Computed values

We ran DFT (r2SCAN) on crystalline Cr3Au/Al2O3 (remark: a learned potential made the glass) and found that its electrode work function (WF) after interface cleavage is 4.175 eV and its work of adhesion Wad for rigid separation is 2.185 J/m2.

We ran DFT (r2SCAN) on crystalline Cr3Pt/HfO2 (remark: a learned potential made the glass) and found that its electrode work function (WF) after interface cleavage is 4.587 eV and its work of adhesion Wad for rigid separation is 2.790 J/m2.

We ran DFT (r2SCAN) on FeRu on amorphous ZrO2 (remark: a learned potential made the glass) and found that its electrode work function (WF) after interface cleavage is 4.536 eV and its work of adhesion Wad for rigid separation is 2.243 J/m2.

When largely disordered Ti3Be/HfO2 is calculated with DFT (r2SCAN) (remark: a learned potential made the glass), the electrode work function (WF) after interface cleavage is 3.571 eV and the work of adhesion Wad for rigid separation is 4.436 J/m2.